Simulation summary

HSEsol gives AlB3N4 (Pmm2) a theoretical min. direct gap of 4.237 eV.
PBE0 gives BiCsF6 (R-3) a theoretical min. direct gap of 5.724 eV.
DFT (LDA) predicts that AuHf2O6Sc (Pmm2) has a theoretical min. direct gap of 1.774 eV.
WC predicts that Li2O (Pn-3m) has a theoretical min. direct gap of 3.167 eV.
DFT-HSE06 predicts that Al2AsIn2Sb3 (Pmm2) (biaxial ε∥ = -0.8%, (100) plane) has a theoretical min. direct gap of 1.079 eV.
In experiments on O3Y2 (cubic, Ia-3), the band gap is 5.6 eV. DFT-r2SCAN predicts that O3Y2 (P6/mmm) (relaxed from P321) has a theoretical min. direct gap of 2.692 eV.
When unstrained TiO2 (anatase, I41/amd) is measured, the smallest direct gap is 3.5 eV. DFT-HSE06 gives TiO2-II (Pbcn) (+3% biaxial strain in the (010) plane) a theoretical min. direct gap of 3.664 eV.
DFT-PBE predicts that O3SeZn (Pbca) has a theoretical min. direct gap of 4.056 eV.
HSE06@PBE predicts that Sn2HfS6 (P-3m1) has a theoretical min. direct gap of 2.484 eV.
DFT (LDA) predicts that α-AlNaO2 has a theoretical min. direct gap of 4.625 eV.
DFT (LDA) gives AlSe4V (I-4) (ε_biax = +2.4% in the (001) plane, all other strains zero) a theoretical min. direct gap of 0.690 eV.
Experimentally, unstrained Cu2O (Pn-3m) has a band gap of 2.1 eV (298 K). GW (G0W0@LDA) predicts that cuprite Cu2O (biaxial ε∥ = +1.5%, (001) plane) has a theoretical min. direct gap of 1.328 eV.
PBE0@PBE predicts that AuCsO (Cmcm) has a theoretical min. direct gap of 3.224 eV.
PBE0@PBE predicts that AsFGe2 (Pmn21) has a theoretical min. direct gap of 2.108 eV.
HSEsol gives Mn4O3S3 (R32) (biaxial ε∥ = +3%, (0001) plane) (remark: doubtful: the step to a band edge, which was taken from another method's bands, may not hold here) a theoretical min. direct gap of 1.114 eV.
PW91 gives spinel ZnGa2O4 (Fd-3m) a theoretical min. direct gap of 2.480 eV.